First-principles data

Crystal	Space group	System	Method	Remark	Result
added Ru atom in a-Cu50Ta50	-	initially placed in the largest voids and relaxed, averaged over sites	PBEsol on r2SCAN geometries	not checked against measurements; a learned potential made the glass; other atoms move most in some hops	solution energy at the easiest hop's saddle (against bulk Ru) 1.26 eV
α-Al2O3	-	C at the Al position, charge state +1, off-center C, free-carrier scattering neglected, defect concentration 1×10²⁰ cm⁻³, directionally averaged	r2SCAN + T-matrix and Boltzmann transport	this method missed its lab check on dopants that give free carriers; the defect's scattering is probably a little low	lattice thermal conductivity at 300 K (free paths limited by boundaries to 20 nm) 10.5 W/(m K); lattice thermal conductivity at 300 K (free paths limited by boundaries to 100 nm) 16.7 W/(m K); lattice thermal conductivity at 300 K (free paths limited by boundaries to 1000 nm) 24.9 W/(m K)
Ir-substituting S at the [001] symmetric tilt Σ5 (310) grain boundary in CsCl-type IrAl	-	1 solute atom per 0.85 nm²	PBEsol	not checked against measurements; the solute relaxes over 1 Å off that site	segregation energy from a substitutional site in bulk IrAl (negative if bound) (most stable site) -1.92 eV
gas-phase dissociation AlH2(NEtMe)⁺ → AlH(NEtMe)⁺ + H	-	-	ωB97M-V//ωB97X-D3(BJ)	not checked against measurements	dissociation energy at 0 K 1.83 eV
amorphous SiOCN (hydrogen content 11 at.%, cell composition Si40O40N18C10H14)	-	reaction Si-O + H2O → Si-OH + H-O of one molecule with one Si-O bond, Si–O scission at a site chosen as representative, 1.63 Å bond, target Si bound to 2 O, 1 N and 1 C, leaving-group O shared by 2 Si with a bridging angle of 126°	PBE0-D3(BJ) on r2SCAN+rVV10 geometries	the same calculation in r2SCAN+rVV10 missed its lab check on reaction energies; the glass is a bond-switching model; the attacked bond doesn't fully break	reaction energy (from the free gas and the empty glass, negative if favourable) 0.94 eV
Pb-doped orthorhombic Pbcn HfO2 with 9.38% of cation sites doped and charge-compensating O vacancies on 4.69% of O sites	-	fully relaxed Hf29Pb3O61 supercell, one special quasi-random structure	r²SCAN	not checked against measurements	energy relative to the polar Pca21 phase 36.3 meV per formula unit
In-Ga-Zn oxide (amorphous, 1:2:1 metal atomic ratio)	-	O atom (neighbours In at 2.06 Å (which has 5 O), In at 2.06 Å (5 O), In at 2.11 Å (5 O)), defect-free, melt-quenched sample 1, broadened by 1 eV, energy scale aligned to the experimental peak of ZnO	r2SCAN with a full core hole	such values missed their lab check; a learned potential made the glass	onset of the O K-edge absorption (where the cross-section reaches 0.25 Mb) 531.39 eV; centroid of the O K-edge absorption (over 528 to 548 eV) 538.30 eV; peak energy of the O K-edge absorption (1st of 4 peaks) 532.6 eV; peak energy of the O K-edge absorption (2nd of 4 peaks) 534.9 eV; peak energy of the O K-edge absorption (3rd of 4 peaks) 536.9 eV; peak energy of the O K-edge absorption (4th of 4 peaks) 541.1 eV
β-Si3N4	-	Fe in an interstitial position, spin-3/2 center with charge +1 and roughly S6 symmetry	DD-PBE0 on HSE06 geometries	-	net spin on all the Fe atoms 2.93 electrons; net spin on all the N atoms 0.10 electrons; net spin on all the Si atoms -0.03 electrons
gaseous Pt(SiHCl2)(MeCp)(CH3)2	-	-	ωB97X-D3(BJ)	-	dipole moment 3.77 D
CN adsorbed on Ru(0001)	-	-	RPBE//rev-vdW-DF2	the same calculation in rev-vdW-DF2 missed its lab check	formation energy (against CH4(g), NH3(g) and H2(g)) 2.30 eV
C segregated to the coincidence interface between Mo(110) and Si-terminated 3C-SiC(111)	-	interfacial solute density of one atom per 0.84 nm², 6:5 surface cells in coincidence at 19.5°, SiC side strained by 2.3% and 0.2%	r²SCAN	this method missed its lab check; an idealized interface, with no sites tried inside the SiC; includes a transfer of charge that parted faces wouldn't have	Rice-Wang change in the work of separation per solute atom (negative if embrittling) (solute on the SiC fracture surface) 0.86 eV; change in the work of separation per area (solute on the SiC fracture surface) 0.16 J/m²
HN(CH3)2/HfSi(210) (Si termination, lattice parameters b < c < a)	-	-	r2SCAN+rVV10//rev-vdW-DF2	the same calculation in rev-vdW-DF2 missed its lab check on binding energies	harmonic free energy of adsorption at 10 Pa (200 °C) -0.36 eV; harmonic free energy of adsorption at 10 Pa (300 °C) -0.11 eV; harmonic free energy of adsorption at 10 Pa (400 °C) 0.13 eV
gas-phase reaction TiF → Ti + F	-	-	a collision-limit estimate on PBE0-D3(BJ)	not checked against measurements; a ground state's spin is unsure	log10 of an upper bound on the high-pressure rate constant in s⁻¹ (200 °C) -49.8; log10 of an upper bound on the high-pressure rate constant in s⁻¹ (300 °C) -38.4; log10 of an upper bound on the high-pressure rate constant in s⁻¹ (400 °C) -30.4
fluorinated (111)-oriented slab of bixbyite Y2O3 with 3.1 × 10¹⁴ fluorine atoms per cm²	-	reaction Y* + 3 F* + Hacac(g) → Y vacancy + YF2(acac)(g) + HF(g) at a top Y atom (originally bonded to 3 O and 3 F), 1.94 nm^2 surface supercell	r2SCAN+rVV10	this method missed its lab check on which materials etch	overall reaction energy per atom removed 7.92 eV
SiMe3(NMe2) adsorbed on chlorinated monoclinic HfO2(-111), with 2.3 terminal Cl and 6.9 bridging Cl per nm²	-	intact molecule, surface coverage 0.76 nm^-2	r2SCAN+rVV10	-	shortest nonbonded distance from adsorbate H to surface Cl 2.82 Å; largest change in Si-N bond length on adsorption 0.014 Å
rutile-type TiO2 with 2 substitutional Al on the Ti sublattice and 1 vacancy on the O sublattice per 8-formula-unit cell	-	lowest-energy configuration found, (101) film epitaxially strained to IrO2, space group P1, ideal rutile axes, single domain at 0 K and constant strain	PBEsol	the same calculation in r2SCAN+rVV10 missed its lab check; undoped rutile TiO2 comes out much too soft	lowest principal static permittivity 28.7; middle principal static permittivity 30.6; highest principal static permittivity 80.1
the gas-phase dissociative ionization e⁻ + AlHF → AlF + H⁺ + 2 e⁻	-	-	CCSD(T)//ωB97X-D3(BJ)	not checked against measurements	thermochemical threshold energy at 0 K 14.97 eV
C	Fd-3m	interstitial C next to interstitial C, charge -1, spin 1/2, about C1 symmetry, nucleus: C with 4 C at 1.55 to 1.56 Å, 4.39 Å from the atom with the most spin	HSE06	-	principal ¹³C hyperfine value (smallest in size) 27.0 MHz; principal ¹³C hyperfine value (middle in size) 27.5 MHz; principal ¹³C hyperfine value (largest in size) 32.4 MHz; core-polarization part of the isotropic ¹³C hyperfine coupling -1.14 MHz
single gas-phase pair of neutral Al and Sb atoms	-	lowest-lying state found, classical elastic scattering, repulsive part of the interaction, Sb initially at rest, vs. Al lab kinetic energy	scalar-relativistic r2SCAN	not checked against measurements; the basis may hold a barely bound electron too tightly	nuclear stopping cross section (at 3665 eV) 615 eV Å²
LiRhAl2	Fm-3m, #225	at the r2SCAN equilibrium geometry	LAK + Boltzmann transport with a constant mean free path	the same calculation in r2SCAN missed its lab check	ordinary weak-field Hall coefficient at 295 K (negative if electron-like) 0.594 ×10⁻¹⁰ m³/C
zinc-blende InP	F-43m	Be on In's site, charge -1	r²SCAN	-	on-site force constant of Be (in any direction) 5.8 eV/Å²
wurtzite GaN with 16.7% Y on the cation sublattice	-	(0001)-oriented film at +3% biaxial strain, single Ga40Y8N48 special quasirandom structure, lowest unconstrained polarization-switching path found for 48 formula units	HSE06 on r2SCAN+rVV10 geometries	-	calculated band gap (at the transition state) 2.5 eV
wurtzite Al0.75Sc0.25N with 8.33% La on the cation sublattice	-	no applied stress, one SQS realization with cell contents Al32Sc12La4N48, uniformly poled (one domain)	r2SCAN+rVV10	-	clamped-ion piezoelectric constant e33 -0.56 C/m²; internal-strain part of the piezoelectric constant e33 2.82 C/m²; clamped-ion elastic constant C33 362 GPa
MoF6 adsorbed on TiN(111), with a full layer of O in the places of the next N, and H on one O in three	-	coverage 1.08 per nm², intact	rev-vdW-DF2	an idealized termination; a bond of the surface opens	shortest bond from adsorbate Mo to surface Ti 2.55 Å
bare (110)-oriented molybdenum surface	-	ordered monolayer of the thiol C4H10S (R-SH → RS* + ½ H2, R = butyl)	rev-vdW-DF2	this kind of calculation missed its lab check	packing density with the lowest energy per molecule (out of 3.58, 4.09 and 4.77) 3.58 molecules/nm²
gas-phase reaction WF4(OH)2 → WF4(OH) + OH	-	-	PBE0-D3(BJ)	not checked against measurements	bond dissociation enthalpy at 298 K 364.5 kJ/mol; reaction entropy at 298 K and 1 bar 158 J/(mol K)
H adatom on Si-precovered tetragonal MoSi2(112) (Si termination plus 4.8 Si adatoms/nm²)	-	cell cross-section 1.24 nm^2	rev-vdW-DF2	-	shortest bond from adsorbate H to surface Si 1.51 Å
wurtzite GaN	P6_3mc, #186	Sc at the Ga position complexed with H in an interstitial position, total spin moment of 1 μB in the 0 charge state and 0 μB in the -1 charge state	HISS	one charge is never the lowest (negative U); the pair isn't bound at some charges; such values missed their lab check	relaxation energy (charge 0, from the geometry of charge -1) 0.95 eV; Huang Rhys factor (charge 0, from the geometry of charge -1) 21; effective phonon energy (charge 0, along the 0/-1 configuration coordinate) 43 meV; relaxation energy (charge -1, from the geometry of charge 0) 1.24 eV; Huang Rhys factor (charge -1, from the geometry of charge 0) 24; effective phonon energy (charge -1, along the 0/-1 configuration coordinate) 49 meV
Mn segregated at the Σ7 (321)[-111] symmetric tilt grain boundary in fcc Cu	-	1 solute atom per 0.96 nm²	PBEsol	only its sign in r2SCAN was checked against measurements	Rice-Wang change in the work of separation per solute atom (negative if embrittling) (solute left where the cleavage finds it) 0.29 eV
NiSi	Pnma, #62	Ni_Si–V_Si defect complex	r²SCAN	not checked against measurements; its lowest form is Ni vacancy plus 2 × Ni on Si's site; a lower path may exist; uses lower magnetic states in which it wasn't relaxed	migration volume (along c) 9.6 Å³; Vineyard attempt frequency (along c) 0.20 THz; magnitude of the saddle's imaginary frequency (along c) 4.6 THz
an extra Bi atom in fluorosilicate glass (SiOF) with 7% F	-	charge +1, mean over cells' lowest sites	r²SCAN	this method missed its lab check; the glass is a bond-switching model	distance from Bi to its nearest atom 2.49 Å
amorphous InGaZnO4 of low density (5.53 g/cm³)	-	Zn atom (bonded to 4 O; 3.45 Å from the defect) at interstitial H (charge -1; as H on metal; nearest metals In at 1.9 Å, In at 2.0 Å, Zn at 2.2 Å, Ga at 3.2 Å and Zn at 3.3 Å)	LAK on r2SCAN geometries	such values missed their lab check; a learned potential made the glass; usually not the lowest form at this charge; the sign means little, as η is near 1	quadrupole coupling C_Q of ⁶⁷Zn 20.2 MHz